A sheet of W2MoS3Se3 [Cm] (2 layers) was studied in HSE06@PBE, where its calculated smallest direct gap equals 2.132 eV.

NbMoReS6 [#8] was studied in PBE0, where its calculated smallest direct gap equals 2.256 eV.

Within DFT (LDA), a (10-10)-oriented surface of ordered Mg0.5Zn0.5Se [#186] (7.2 Å thick film) is found to have a calculated smallest direct gap of 1.772 eV.

The (010) surface of SnSiO4 [Cmmm] (13.0 Å film) was studied in PBE0@PBE, where its calculated smallest direct gap equals 3.883 eV.